First-principles data

Compound, Symmetry, Theory, Mass per unit volume [g/cm^3], Energy above the convex hull of competing phases [meV per atom], E_coh [eV per atom], N(EF) [per eV per atom]
orthorhombic Sc₃Zr₆Ga₂Ge₆Te, Pnma, r2SCAN+rVV10, 6.59, 86, 5.41, 0.41